- Mg3Hf2ZrNi3 in Amm2: DFT (r2SCAN) formation energy -0.2 eV/atom
- Zr6RuTeSe in P-6: DFT-LDA formation energy -0.7 eV/atom
- PdRh4Pt3Ag4 in Cm: DFT (PBEsol) formation energy 0.1 eV/atom
- SnPb5SeS5 in Pm: r2SCAN-L (remark: doubtful: it includes the strain energy of another functional's geometry) formation energy -0.7 eV/atom
- Mg3Y3Ir2Au in P-62m: r2SCAN-L (remark: doubtful: it includes the strain energy of another functional's geometry) formation energy -0.7 eV/atom
- Bi2Sb4S4Te5 in Cm: r2SCAN+rVV10 formation energy -0.3 eV/atom
- Ti6FeCo3Zn2 in I4mm: DFT (PBEsol) formation energy -0.3 eV/atom
- W2Co3Cu2Ni in C2: DFT (r2SCAN) formation energy 0.2 eV/atom
- Ti3NbNi4 in I4mm: DFT (PBEsol) formation energy -0.3 eV/atom
- Ti2CoNi3Al10 in Amm2: r2SCAN+rVV10 formation energy -0.5 eV/atom
- Cs3KAg2Sb2 in Pm: optB86b-vdW formation energy -0.4 eV/atom
- Pb3SnO in Pm-3m: DFT (r2SCAN) formation energy -0.3 eV/atom